Calculated properties

ZnSe2C2O6F6 [No. 148]; r2SCAN+D3(BJ); formation energy: -1.2 eV/atom
HfNi2Cu [No. 119]; LDA; formation energy: -0.4 eV/atom
AlB3N4 [No. 215]; LDA; formation energy: -1.3 eV/atom
CaY2SbN [No. 123]; r2SCAN+SOC; formation energy: -1.2 eV/atom